| crystal | symmetry | system | theory | result |
|---|---|---|---|---|
| C18H18Br2N2O2 | P-1 | at 2 GPa | r²SCAN+D3(BJ) | d_max from Br to its first coordination shell 1.896 Å; volumetric strain -10.49 % |
| Li2IrBr2Cl4 | P-1 | +1% biaxial strain in the (001) plane | r²SCAN+D3(BJ) | d_max from Br to its first coordination shell 2.749 Å; εzz (z normal to the (001) plane) -0.567 % |
| Ti2I5Br | Amm2 | +1% biaxial strain in the (001) plane | HSE06+D3 | d_max from Br to its first coordination shell 2.516 Å; εzz (z normal to the (001) plane) -0.510 % |
| C7BrF4N | Pna21 | at 4 GPa | HSE06+D3 | d_max from Br to its first coordination shell 1.842 Å; volumetric strain -18.35 % |
| AlBrI2 | P-1 | at 4 GPa | HSE06+D3 | d_max from Br to its first coordination shell 2.244 Å; volumetric strain -27.12 % |
| PbH3Br | Cmc21 | - | HSE06+D3 | d_max from Br to its first coordination shell 3.005 Å |
| C7H7BrN2S | P-1 | - | HSE06+D3 | d_max from Br to its first coordination shell 1.887 Å |
| Li2ZnBr2I2 | P1 | +1% uniaxial strain along [010] | DFT-HSE06 | d_max from Br to its first coordination shell 2.546 Å; ⟨ε⊥⟩ -0.386 % |
| C4H5BrClN3 | P-1 | +3% biaxial strain in the (001) plane | HSE06+D3 | d_max from Br to its first coordination shell 1.869 Å; εzz (z normal to the (001) plane) -2.525 % |
| Na2ZnBr4 | Cmmm | - | DFT-HSE06 | d_max from Br to its first coordination shell 2.951 Å |
| HgGaBr4 | P-1 | +3% biaxial strain in the (001) plane | HSE06+D3 | d_max from Br to its first coordination shell 2.620 Å; εzz (z normal to the (001) plane) -1.546 % |
| SeBr3 | Cm | at 3 GPa | HSE06+D3 | d_max from Br to its first coordination shell 2.684 Å; volumetric strain -19.90 % |